Computed values

compound; space group; case; theory; remark; work function φ [eV]
In2Se(11-20) surface; P-3m1; slab thickness = 8.1 Å; DFT (PBEsol); -; 4.1
TiCoAl2; R3m; (11-20) surface, 7.1 Å film; DFT (PBEsol); -; 3.9
GaAl5; P-6m2; (11-20) surface, 4.3 Å film; hybrid DFT (HSE06); doubtful; 4.2
Zr3GaN(110) surface; Cmcm; slab thickness = 9.7 Å; DFT (r2SCAN); -; 3.3
PdCo3SiGe3(010) surface; Cm; slab thickness = 8.9 Å; DFT (PBEsol); -; 4.8
Co2AuCu3Sn6(11-20) surface; P312; slab thickness = 10.6 Å; AM05; -; 4.1
WMo2Ru3(11-20) surface; P-6m2; slab thickness = 8.2 Å; DFT (r2SCAN); -; 4.2
Ta4Pt(100) surface; I4/m; slab thickness = 10.6 Å; DFT (PBEsol); -; 3.9
VW; Fd-3m; (111) surface, 14.1 Å film; HISS; -; 3.9
MnAsS4; -; substitutional Sn impurity at the As site (SnAs) in a sheet, 1 in every 6 substituted; BEEF-vdW; -; 5.9
RuCoPbO6(11-20) surface; P312; slab thickness = 7.6 Å; DFT (r2SCAN); doubtful; 6.3
SiP; -; neutral vacant P site (VP) in a sheet, 64-atom simulation cell; hybrid DFT (HSE06); -; 5.2
Rh3Si; I4/mcm; (101) surface, 10.8 Å film; HSEsol; -; 5.0
Y2PtTe; -; (11-20) film, ca. 10 Å thick, in the ordered crystal's own setting, outermost Pt sites occupied by Sn; DFT (PBEsol); -; 3.8
Ta4CN3; P-6m2; (11-20) surface, 7.4 Å film; DFT (PBEsol); -; 4.5
Sr5AgZn4(101) surface; P4/mmm; slab thickness = 11.2 Å; DFT (r2SCAN); -; 3.0
Nb2Rh3Zn(110) surface; P4/mmm; slab thickness = 8.1 Å; HISS; -; 4.6
MgLa2Y; I-4m2; (100) surface, 7.4 Å film; HISS; -; 2.9
La3AuAg3; Imm2; (100) surface, 9.3 Å film; DFT (PBEsol); -; 3.2
LaPd5Al2(100) surface; I4/mmm; slab thickness = 6.2 Å; hybrid DFT (HSE06); -; 3.9
Ca3Pd2Au(110) surface; P4/mmm; slab thickness = 9.9 Å; DFT (PBEsol); -; 3.0
ScRuIn; -; (10-10) film, ca. 11 Å thick, in the ordered crystal's own setting, outermost In sites occupied by Cd; DFT (PBEsol); -; 4.1
TiTaMnIr; -; (110) film, slab thickness of about 9 Å; DFT (r2SCAN); doubtful; 4.5
YZn3(001) surface; Pnma; slab thickness = 14.9 Å; BEEF-vdW; -; 3.4
Cu7Al(11-20) surface; R-3m; slab thickness = 6.4 Å; DFT (r2SCAN); -; 4.4
TiMoSi4(001) surface; C2/m; slab thickness = 14.1 Å; r2SCAN+SOC; -; 4.4
Ag9Cu(101) surface; P4/m; slab thickness = 6.8 Å; hybrid DFT (HSE06); doubtful; 4.0
ScHf2Zr3N6(010) surface; C2/m; slab thickness = 14.4 Å; vdW-DF-cx; -; 2.5
Co2NiAgAl4(100) surface; Cmmm; slab thickness = 6.0 Å; DFT (r2SCAN); -; 3.9
CaYPt2(110) surface; Fm-3m; slab thickness = 7.3 Å; hybrid DFT (HSE06); -; 3.2
YPd2Sb; P63/mmc; (10-10) surface, 11.7 Å film; r2SCAN+SOC; -; 3.5
LaPdIn2; -; (001) film, t ≈ 11 Å, outermost In atoms replaced with Zn; HISS; -; 3.9